Computed values

GGA-PBE predicts that a Zr atom occupying a W lattice site (Zr(W)) (site 3 of 4) in W₄MoN₅ (#38) (25% Zr substitution) has an average DOS within approximately ±0.4 eV of the Fermi level of 0.416 states/eV per atom. GGA-PBEsol gives ZrTe (P-6m2) an average DOS within approximately ±0.4 eV of the Fermi level of 0.257 states/eV per atom. rVV10 gives a Fe atom occupying an Al lattice site (Fe(Al)) (site 4 of 4) in Al₄P₃Sb (#160) (1-in-16 replacement) an average DOS within approximately ±0.4 eV of the Fermi level of 0.168 states/eV per atom, a spin polarisation of the electronic states near the Fermi level of -31.55 %, a total magnetic moment per cell of 4.076 μ_B and a largest local magnetic moment (spin contribution) of 3.015 μ_B. optB88-vdW gives neutral antisite In on the Sb sublattice (In(Sb)) (site 4 of 4) in In₃GaSb₄ (#160) (simulation box of 32 atoms) an average DOS within approximately ±0.4 eV of the Fermi level of 0.175 states/eV per atom. GGA-PBE predicts that a Ta substitutional (Ta(Mo)) in body-centered cubic Mo (12.5% Ta substitution) (remark: doubtful: differences from other cells or methods may come from unequal k-meshes, smearings or other settings) has an average DOS within approximately ±0.4 eV of the Fermi level of 0.568 states/eV per atom. DFT-LDA predicts that a Mo atom occupying a W lattice site (Mo(W)) in WSnS₂Se₂ (#156) (1-in-4 replacement) has an average DOS within approximately ±0.4 eV of the Fermi level of 0.248 states/eV per atom. GGA-PBEsol gives a neutral C vacancy (next to 2 Nb, 1 Ta and 3 V) in VTaNbC3 (P-1) (24-atom cell) an average DOS within approximately ±0.4 eV of the Fermi level of 0.410 states/eV per atom. GGA-PBE predicts that a Tl atom occupying an In lattice site (Tl(In)) in InAl₃C₃ (#187) (1-in-4 replacement) has an average DOS within approximately ±0.4 eV of the Fermi level of 0.258 states/eV per atom. DFT-LDA gives a two-dimensional structure of NbW₃Te₄Se₄ an average DOS within approximately ±0.4 eV of the Fermi level of 0.583 states/eV per atom. WC predicts that NiFe (Fmmm) has an average DOS within approximately ±0.4 eV of the Fermi level of 0.914 states/eV per atom, a spin polarisation of the electronic states near the Fermi level of -44.97 % and a largest local magnetic moment (spin contribution) of 2.675 μ_B. In the lab, Fe0.5Ni0.5 (alloy, Fm-3m) shows an ordered moment of 2.6 μB (for Fe, neutron diffraction and magnetometry). rev-vdW-DF2 predicts that a neutral vacancy on the Ta sublattice (V(Ta)) in TaTeF₂ (#123) (simulation box of 32 atoms) has an average DOS within approximately ±0.4 eV of the Fermi level of 0.474 states/eV per atom. DFT-LDA predicts that HfZrSe2Te2 (P2/m) has an average DOS within approximately ±0.4 eV of the Fermi level of 0.233 states/eV per atom. r2SCAN+D3(BJ)-ATM predicts that a neutral Ti-on-Mo antisite in TiMo (Cmmm) (32-atom cell) has an average DOS within approximately ±0.4 eV of the Fermi level of 1.103 states/eV per atom. r²SCAN predicts that TiNbC₂ (#166) has an average DOS within approximately ±0.4 eV of the Fermi level of 0.301 states/eV per atom. r²SCAN predicts that a W atom occupying a Zr lattice site (W(Zr)) in tetragonal ZrAl₃ (12.5% W substitution) has an average DOS within approximately ±0.4 eV of the Fermi level of 0.283 states/eV per atom. DFT-LDA gives CoNi₃Si₈ (#47) an average DOS within approximately ±0.4 eV of the Fermi level of 0.212 states/eV per atom.